| crystal | symmetry | theory | remark | energy of mixing from YScTa2Ir4Sb4 and YScTa2Ir4P4 in the Pm structure [meV/atom] |
|---|---|---|---|---|
| YScTa2Ir4SbP3 | Pm | TPSS | doubtful: it includes the strain energy of another functional's geometry | 21.83 |
| monoclinic Ir4Ta2ScYSb2P2 | No. 6 | HSE03 | doubtful: it includes the strain energy of another functional's geometry | 40.63 |